DFT results

1. amorphous HfO2 on monolayer WSe2, O atom (bonded to 5 Hf at 2.06 to 2.69 Å; 4.1 Å into the amorphous HfO2 from the interface) in a stack: HSE06 ΔSCF on HSE06+D3(BJ) geometries (remark: atoms' shifts narrowly missed their lab check; one small model of the interface) O 1s BE shift (reference: mean peak position inside the amorphous HfO2 film) 0.01 eV
2. HfO2 (monoclinic, (001) orientation) on SiO2 (amorphous), O atom (bonded to 1 Si at 1.67 Å and 1 Hf at 1.92 Å with an angle of 137°; bonded to the added Hf; 2.4 Å into the amorphous SiO2 from the interface) at interstitial Hf (charge -2; 1.1 Å into the amorphous SiO2 from the interface) in a stack: PBEsol ΔSCF on HSE06 geometries (remark: atoms' shifts narrowly missed their lab check; one small model of the interface; includes a wider rearrangement of the stack; atoms move off their sites; includes this model's interface dipole) O 1s BE shift vs. the mean BE inside defect-free m-HfO2 -1.41 eV, O 1s binding-energy shift excluding final-state screening, referenced to the average inside monoclinic HfO2 without the defect -1.75 eV, final-state (screening) contribution to the O 1s binding-energy shift with respect to the mean peak position inside the monoclinic HfO2 without the defect 0.34 eV
3. a-InGaZnO4, O atom (neighbours Ga at 1.85 Å (which has 4 O), Zn at 2.05 Å (5 O), In at 2.17 Å (5 O), In at 2.42 Å (5 O)), pristine, quenched model 6: LAK ΔSCF on r2SCAN geometries (remark: not checked against measurements; a learned potential made the glass) O 1s core-level shift (CLS) from the mean O binding energy in the pristine film 0.16 eV
4. alpha-quartz SiO2, O_i–Ge_Si complex, charge -2, atom: O with 1 Si at 1.67 Å and 1 Ge at 1.86 Å, part of the defect: r2SCAN ΔSCF (remark: such values missed their lab check) O 1s core-level shift (CLS) referenced to the ideal bulk crystal -4.53 eV, initial-state contribution to the O 1s core-level shift relative to the perfect crystal -3.79 eV, core-hole screening component of the oxygen 1s XPS chemical shift vs. the defect-free crystal -0.74 eV
5. a-InGaZnO (In:Ga:Zn = 1:1:4), O atom (neighbours Zn at 1.92 Å (which has 4 O), Zn at 2.00 Å (4 O), Zn at 2.01 Å (4 O), Zn at 2.05 Å (4 O); 2.42 Å from the defect) at an O vacancy (charge +2; the missing O was bonded to 1 Ga and 3 Zn; nearest metals Zn at 2.2 Å, Zn at 2.4 Å, Ga at 2.4 Å, Zn at 2.6 Å and Ga at 3.1 Å): r2SCAN ΔSCF (remark: not checked against measurements; a learned potential made the glass; without the cell's charged background, about 0.2 eV higher per unit of positive charge) O 1s core-level shift (CLS) from the mean O binding energy in the pristine film 0.54 eV
6. a-InGaZnO (In:Ga:Zn = 2:1:2), O atom (neighbours In at 2.08 Å (which has 4 O), In at 2.10 Å (6 O), In at 2.12 Å (6 O); 3.67 Å from the defect) at interstitial H (charge -1; as H on metal; nearest metals In at 1.8 Å, Zn at 1.8 Å, In at 3.0 Å, Zn at 3.1 Å and Zn at 3.2 Å): HSE06 ΔSCF on r2SCAN geometries (remark: not checked against measurements; a learned potential made the glass; usually not the lowest form at this charge; without the cell's charged background, about 0.2 eV higher per unit of positive charge) O 1s core-level shift (CLS) from the mean O binding energy in the pristine film -0.57 eV
7. monoclinic HfO2(010) between TiN(001) electrodes with 3.7 more O per nm², added O atom (bonded to 5 Ti at 2.05 to 2.29 Å; 2.3 Å into the electrode from the electrode's outer plane) at interstitial O (2.3 Å into the electrode from the electrode's outer plane) in a stack: r2SCAN ΔSCF (remark: atoms' shifts narrowly missed their lab check; one small model of the interface; includes a wider rearrangement of the stack; atoms move off their sites; the shift's zero is unsure by a few tenths of an eV; includes this model's interface dipole) O 1s core-level shift relative to the mean binding energy 3 to 5.5 Å from the metal in defect-free monoclinic HfO2(010) -0.20 eV
8. amorphous In-Ga oxide (In:Ga = 1:5), O atom (neighbours Ga at 1.90 Å (which has 4 O), Ga at 1.93 Å (4 O), Ga at 1.98 Å (4 O); 3.88 Å from the defect) at an O vacancy (charge +2; the missing O was bonded to 3 Ga; nearest metals Ga at 2.0 Å, Ga at 2.1 Å, Ga at 2.5 Å, In at 3.0 Å and Ga at 3.3 Å): LAK ΔSCF on r2SCAN geometries (remark: not checked against measurements; a learned potential made the glass; without the cell's charged background, about 0.2 eV higher per unit of positive charge) O 1s core-level shift (CLS) from the mean O binding energy in the pristine film 0.69 eV
9. hydroxylated monoclinic HfO2(-111), with 2.3 terminal OH and 2.3 bridging OH per nm², O atom (bonded to C and Si) of intact adsorbed (3-aminopropyl)triethoxysilane, coverage 0.76 per nm²: HSE06 ΔSCF on r2SCAN+rVV10 geometries (remark: not checked against measurements; partly dissociated, with a bond stretched by over 18%; a bond of the surface opens) core-level O 1s binding-energy shift (relative to O bonded to C and Si in gaseous APTES) -0.84 eV
10. amorphous In-Ga-Zn oxide (In:Ga:Zn = 3:1:2), O atom (neighbours Zn at 1.94 Å (which has 4 O), In at 2.08 Å (5 O), In at 2.13 Å (5 O); 2.63 Å from the defect) at an O vacancy holding two H (charge 0; as two H on metals; the missing O was bonded to 4 In; nearest metals In at 1.9 Å, In at 2.2 Å, In at 2.4 Å, In at 2.4 Å and Ga at 3.4 Å): LAK ΔSCF on r2SCAN geometries (remark: not checked against measurements; a learned potential made the glass) O 1s core-level shift (CLS) from the mean O binding energy in the pristine film -0.63 eV
11. (2×1)-reconstructed Si(100) surface with one Si–OH and one Si–H per dimer, all Si–OH on the same side of the row, O atom (in CH4O2S, which has no bond to the surface; bonded to S) of reacted MeSO3H (split into CH4O2S (with no bond to the surface) and O (on Si)), at a coverage of 0.85/nm²: r2SCAN ΔSCF on r2SCAN+rVV10 geometries (remark: not checked against measurements; other products may be lower) shift in oxygen 1s binding energy from that of oxygen bonded to sulfur in methanesulfonic acid vapor -3.11 eV, initial-state part of the O 1s shift (relative to O bonded to S in gaseous MeSO3H) -1.19 eV, final-state (screening) part of the O 1s shift (relative to O bonded to S in gaseous MeSO3H) -1.92 eV
12. a-InGaZnO (In:Ga:Zn = 1:1:2), O atom (of a hydroxyl; neighbours Zn at 2.05 Å (which has 5 O), In at 2.24 Å (6 O), Zn at 2.24 Å (4 O); H at 0.972 Å; 0.97 Å from the defect) at interstitial H (charge -1; as a hydroxyl; nearest metals Zn at 2.5 Å, In at 2.6 Å, Zn at 2.6 Å, Zn at 2.9 Å and Zn at 3.0 Å): HSE06 ΔSCF on r2SCAN geometries (remark: a learned potential made the glass; it may ionize in a larger cell; metals trap two of the electrons, and in HSE06 such forms are almost never as stable as charge +1; includes a lasting rearrangement of the glass; without the cell's charged background, about 0.2 eV higher per unit of positive charge) O 1s core-level shift (CLS) from the mean O binding energy in the pristine film 0.97 eV
13. a-InGaZnO (In:Ga:Zn = 1:3:2), O atom (of a hydroxyl; neighbours Ga at 1.89 Å (which has 4 O), Zn at 2.19 Å (5 O); H at 0.966 Å; 0.97 Å from the defect) at interstitial H (charge -1; as a hydroxyl; nearest metals Ga at 2.4 Å, Zn at 2.7 Å, Ga at 2.9 Å, In at 3.1 Å and In at 3.2 Å): HSE06 ΔSCF on r2SCAN geometries (remark: a learned potential made the glass; metals trap two of the electrons, and in HSE06 such forms are almost never as stable as charge +1; includes a lasting rearrangement of the glass; without the cell's charged background, about 0.2 eV higher per unit of positive charge) O 1s core-level shift (CLS) from the mean O binding energy in the pristine film 0.44 eV
14. amorphous In-Ga-Zn oxide (In:Ga:Zn = 2:1:1), O atom (of a hydroxyl; neighbours In at 2.07 Å (which has 5 O), Zn at 2.15 Å (4 O); H at 0.976 Å; 0.98 Å from the defect) at an O vacancy holding two H (charge +2; as one H on metal and a hydroxyl; the missing O was bonded to 2 In and 2 Zn; nearest metals Zn at 1.9 Å, In at 2.2 Å, In at 2.2 Å, Zn at 2.6 Å and Zn at 3.5 Å): LAK ΔSCF on r2SCAN geometries (remark: a learned potential made the glass; without the cell's charged background, about 0.2 eV higher per unit of positive charge) O 1s core-level shift (CLS) from the mean O binding energy in the pristine film 1.33 eV
15. α-Al2O3 [R-3c], point defect Ru_i, charge +2, atom: O with 4 Al at 1.89 to 2.07 Å and 1 Ru at 2.05 Å, 2.0 Å from the defect: PBEsol ΔSCF on r2SCAN geometries (remark: such values missed their lab check) O 1s core-level shift (CLS) referenced to the ideal bulk crystal 1.23 eV
16. a-InGaZnO (In:Ga:Zn = 5:1:3), O atom (neighbours Zn at 1.91 Å (which has 4 O), In at 2.07 Å (5 O), In at 2.18 Å (6 O); 2.35 Å from the defect) at an O vacancy holding one H (charge +1; as H on metal; the missing O was bonded to 2 In, 1 Ga and 1 Zn; nearest metals In at 2.0 Å, In at 2.2 Å, Zn at 2.5 Å, Ga at 2.8 Å and Zn at 3.6 Å): r2SCAN ΔSCF (remark: not checked against measurements; a learned potential made the glass; the structure isn't a minimum in HSE06; without the cell's charged background, about 0.2 eV higher per unit of positive charge) O 1s core-level shift (CLS) from the mean O binding energy in the pristine film -0.45 eV
17. amorphous Al2O3 sandwiched between W(110) electrodes with 6.2 additional O atoms/nm², O atom (bonded to 4 Al at 1.77 to 2.22 Å; 5.4 Å into the amorphous Al2O3 from the electrode's outer plane) in a stack: LAK ΔSCF on r2SCAN geometries (remark: atoms' shifts narrowly missed their lab check; one small model of the interface; the stack has a lower, rebuilt form; the shift's zero is unsure by a few tenths of an eV) ΔBE(O 1s) vs. the mean in amorphous Al2O3 at 3–5.5 Å from the metal -0.13 eV
18. B4 ZnO, H_i–V_Zn complex, charge -1, atom: O with 3 Zn at 1.90 Å, 2.1 Å from the defect: PBEsol ΔSCF on r2SCAN geometries (remark: such values missed their lab check) O 1s core-level shift (CLS) referenced to the ideal bulk crystal -1.34 eV
19. orthorhombic Hf0.5Zr0.5O2 capacitor with W(001) electrodes and 6.0 excess oxygen atoms per nm², O atom (bonded to 1 Al at 1.80 Å, 1 W at 2.01 Å and 1 Zr at 2.20 Å; bonded to the added Al; 1.9 Å into the orthorhombic Hf0.5Zr0.5O2 from the electrode's outer plane that the polarization points towards) at Al on Zr's site (3.1 Å into the orthorhombic Hf0.5Zr0.5O2 from the electrode's outer plane that the polarization points towards) in a stack: LAK ΔSCF on r2SCAN geometries (remark: atoms' shifts narrowly missed their lab check; one small model of the interface; the stack has a lower, rebuilt form) O 1s CLS vs. the same atom with the defect absent -0.70 eV
20. amorphous oxide of In and Zn in the atomic ratio 1:5, O atom (of a hydroxyl; neighbours Zn at 1.98 Å (which has 3 O), Zn at 2.06 Å (5 O), In at 2.27 Å (7 O); H at 0.972 Å; 0.97 Å from the defect) at interstitial H (charge -1; as a hydroxyl; nearest metals Zn at 2.4 Å, Zn at 2.5 Å, Zn at 2.5 Å, Zn at 2.5 Å and Zn at 2.6 Å): r2SCAN ΔSCF (remark: a learned potential made the glass; it may ionize in a larger cell; metals trap two of the electrons, and in HSE06 such forms are almost never as stable as charge +1; without the cell's charged background, about 0.2 eV higher per unit of positive charge) O 1s core-level shift (CLS) from the mean O binding energy in the pristine film 1.30 eV
21. amorphous oxide of In and Zn in the atomic ratio 2:1, O atom (of a hydroxyl; neighbours In at 2.17 Å (which has 5 O), In at 2.19 Å (6 O); H at 0.991 Å; 0.99 Å from the defect) at interstitial H (charge +1; as a hydroxyl; nearest metals In at 2.4 Å, In at 2.7 Å, In at 2.8 Å, In at 2.9 Å and In at 3.3 Å): LAK ΔSCF on r2SCAN geometries (remark: a learned potential made the glass; without the cell's charged background, about 0.2 eV higher per unit of positive charge) O 1s core-level shift (CLS) from the mean O binding energy in the pristine film 1.10 eV
22. clean Si-Co-Si trilayer-terminated CoSi2(111), O atom (bonded to O, and to Si and Co of the surface; one of 2 alike) of intact adsorbed O3, at a coverage of 0.91/nm²: r2SCAN ΔSCF on r2SCAN+rVV10 geometries (remark: not checked against measurements; at best metastable, as a reacted form is lower) O 1s XPS BE shift (ref. O bonded to O in O3 gas, adsorbate-free surface WF added) -4.63 eV, O 1s BE shift due to initial-state effects (reference: O attached to one O in an isolated O3 molecule, after addition of the work function of the surface without adsorbate) -0.01 eV, core-hole screening component of the O 1s XPS shift relative to O-bonded O in gaseous O3 after adding the work function of the surface without the adsorbate -4.62 eV
23. non-crystalline Si3N4 functionalized with NH2 at 4.3 groups/nm² and NH at 4.3 groups/nm², O atom (bonded to Ru) of intact adsorbed RuO4, at a coverage of 0.86/nm²: r2SCAN ΔSCF on r2SCAN+rVV10 geometries (remark: not checked against measurements; one small patch, and a learned potential made the glass; the surface is metastable, as it has a lower form; a bond of the surface opens; less sure, as electrons probably drifted into a level that the hole pulls down; about the mean of a spin-split line) ΔEB(O 1s) relative to Ru-bonded O in RuO4 gas -5.76 eV, final-state contribution to the O 1s core-level shift relative to O bonded to Ru in gas-phase RuO4 -2.72 eV
24. nitrided SiO2 on (001) silicon, O atom (bonded to 2 Si at 1.61 to 1.64 Å with an angle of 149°; 2.0 Å from the defect's centre; 0.3 Å into the amorphous SiO2 from the interface) at a regular Si-Si bond with added 2 H (charge 0; 1.3 Å into the Si from the interface) in a stack: HSE06 ΔSCF (remark: atoms' shifts narrowly missed their lab check; one small model of the interface) ΔEB(O 1s) referenced to the average line position inside the a-SiO2 layer without the defect -0.60 eV
25. clean RuAl(110) slab, O atom (in C5MoO5; bonded to C and Mo) of reacted Mo(CO)6 (split into C5MoO5 (on Al and Ru) and CO (on Al and Ru)), at a coverage of 1.00/nm²: r2SCAN ΔSCF on r2SCAN+rVV10 geometries (remark: not checked against measurements; other products may be lower) O 1s XPS chemical shift (work function of the adsorbate-free surface added) from O bound to C in gas-phase molybdenum hexacarbonyl -4.06 eV, initial-state part of the O 1s shift (relative to O bonded to C in gaseous hexacarbonylmolybdenum, after adding the adsorbate-free surface's work function) -1.26 eV, final-state (screening) part of the O 1s shift (relative to O bonded to C in gaseous hexacarbonylmolybdenum, after adding the adsorbate-free surface's work function) -2.80 eV
26. amorphous Ga-Zn oxide (Ga:Zn = 2:1), O atom (neighbours Ga at 1.83 Å (which has 4 O), Ga at 1.91 Å (4 O), Zn at 1.93 Å (4 O)), defect-free, quenched sample 2: LAK ΔSCF on r2SCAN geometries (remark: not checked against measurements; a learned potential made the glass) O 1s core-level shift (CLS) from the mean O binding energy in the pristine film -0.04 eV
27. clean (110) surface of molybdenum, O atom (bonded to H and C, and to Mo of the surface) of intact adsorbed HCOOH, at a coverage of 0.89/nm²: r2SCAN ΔSCF on r2SCAN+rVV10 geometries (remark: not checked against measurements) O 1s CLS with the bare substrate's work function added, vs. gaseous HCOOH (O site bonded to H and C) -2.94 eV, initial-state part of the O 1s shift (relative to O bonded to H and C in gaseous HCOOH, after adding the adsorbate-free surface's work function) 0.59 eV, final-state (screening) part of the O 1s shift (relative to O bonded to H and C in gaseous HCOOH, after adding the adsorbate-free surface's work function) -3.53 eV
28. a-InGaZnO (In:Ga:Zn = 4:1:1), hydroxyl's O at interstitial H (charge -1; with two electrons trapped on metals): HSE06 ΔSCF on r2SCAN geometries (remark: a learned potential made the glass; without the cell's charged background, about 0.2 eV higher per unit of positive charge; some sites may ionize in a larger cell; some sites aren't minima in HSE06; some sites include a lasting rearrangement of the glass; most sites are probably less stable than at charge +1) O 1s core-level binding energy shift relative to the O average in the defect-free film, averaged over the 3 sites bonded to 1 In and 1 Ga 1.46 eV
29. SiO2-covered 4H-SiC(11-20), O atom (bonded to 2 Si at 1.65 Å with an angle of 123°; 0.6 Å into the amorphous SiO2 from the interface) in a stack: r2SCAN ΔSCF on HSE06 geometries (remark: atoms' shifts narrowly missed their lab check; one small model of the interface) O 1s BE shift (reference: mean peak position inside the amorphous SiO2 film) -0.78 eV
30. bare (0001)-oriented slab of hexagonal La2O3, surface O atom (bonded to La, and to Mo of the adsorbate; 1.8 Å above the adsorbate-free surface's top heavy atom) beside the adsorbed product of the step MoO2Cl2 → MoO2Cl* + Cl*, at a coverage of 0.83/nm²: r2SCAN ΔSCF on r2SCAN+rVV10 geometries (remark: its lab check passed, but had no case like this; the substrate's O line converged slowly; the product may have lower forms; a little less sure, as it converged slowly) ΔBE(O 1s) vs. the substrate peak 1.21 eV, final-state contribution to the O 1s core-level shift relative to the substrate peak 0.15 eV
31. HfO2 layer on the (001) surface of germanium, O atom (bonded to 2 Hf at 1.94 to 2.00 Å with an angle of 124°; 1.6 Å into the amorphous HfO2 from the interface) in a stack: PBEsol ΔSCF on HSE06 geometries (remark: atoms' shifts narrowly missed their lab check; one small model of the interface) O 1s BE shift (reference: mean peak position inside the amorphous HfO2 film) -0.34 eV, initial-state O 1s CLS (vs. a-HfO2 interior average) -0.15 eV, screening contribution to the O 1s binding energy shift relative to the average in the amorphous HfO2 interior -0.19 eV
32. orthorhombic Hf0.5Zr0.5O2(100)/amorphous SiO2 stack, O atom (bonded to 2 Zr at 2.04 to 2.17 Å and 1 Hf at 2.15 Å; 2.4 Å from the defect's centre; 1.9 Å into the orthorhombic Hf0.5Zr0.5O2 from the interface) at interstitial H (charge -1; 0.4 Å into the amorphous SiO2 from the interface) in a stack: HSE06 ΔSCF (remark: atoms' shifts narrowly missed their lab check; one small model of the interface; the alloy is an ordered stand-in) O 1s CLS vs. the same atom with the defect absent -0.32 eV